Calculated properties

We ran HISS on interstitial C near the nitrided SiO2/4H-SiC(11-20) interface (at a depth of 5.3 Å in amorphous SiO2 from interface 2, first shell of 1 O + 1 Si for defect charge +2 and 1 O + 2 Si for -1) (remark: one site in one model; shallow levels aren't counted; includes a wider rearrangement of the stack) and found that its equilibrium charge state for EF = E_VBM of 4H-SiC is 2 e and its equilibrium charge state at EF = EC in 4H-SiC is 0.00 e.